Computed values

Formula	Space group	System	Theory	Remark	E_surf [J m⁻²]
Ge4 Nb5	Pnma	(010) face	r2SCAN meta-GGA	-	1.54
Ba3Nb4O12	Im-3m	(411) surface	r2SCAN+rVV10	-	1.33
Fe6Co	R-3m	(01-15) surface	r2SCAN meta-GGA	-	2.63
H64 Hf1 Sn15	P1	(1̄11) face	r2SCAN+rVV10	-	0.08
Al1 C1 Y3	Pm3̄m	(110) face	r2SCAN+rVV10	-	1.52
ZrFeSb	F-43m	(110) surface	r2SCAN meta-GGA	-	1.43
B1 Ge2 Ru3 Zr3	P6̄2m	(202̄1) face	r2SCAN meta-GGA	-	2.20
SrCuO2	Cmcm	(101) surface	r2SCAN+U	-	0.85
Al3 Ta1 Ti4	I4/mcm	(112) face	r2SCAN meta-GGA	-	2.10
LiSm2IrO6	P21/c	(11-3) surface	r2SCAN meta-GGA	-	1.22
Ge3 Mn5	P6₃/mcm	(101̄0) face	r2SCAN meta-GGA	-	1.38
Ag1 Cu2 P1 Se4	I4̄2m	(213) face	r2SCAN+rVV10	may be polar	0.50
Mg3 Pd3 Zn2	R3m	(112̄3) face	r2SCAN meta-GGA	-	1.15
As16 Cd1 Sn8 Zn7	I4̄	(100) face	r2SCAN meta-GGA	-	0.65
Ge1 V5	Cmmm	(001) face	r2SCAN meta-GGA	-	2.56
La6Ir2Cu	P-31m	(10-12) surface	GGA-PBEsol	-	0.75
B6 Ta2 Ti3	Cmmm	(101) face	r2SCAN meta-GGA	-	3.31
N10 Pb1 Si7	Pc	(010) face	r2SCAN meta-GGA	-	2.02
Ag1 N2 Zr4	Cmcm	(130) face	r2SCAN meta-GGA	-	1.65
Hg8Cd3RuTe12	P1	(301) surface	r2SCAN+rVV10	-	0.35
Fe8 Ga1	R3̄	(022̄1) face	r2SCAN meta-GGA	-	2.44
Bi3 Sb1	R3m	(0001) face	r2SCAN+D4	-	0.27
Nb7Al9	P4/mmm	(100) surface	r2SCAN meta-GGA	-	1.97
Cd3 K2 P4 Si1	P3̄m1	(101̄0) face	r2SCAN meta-GGA	-	0.45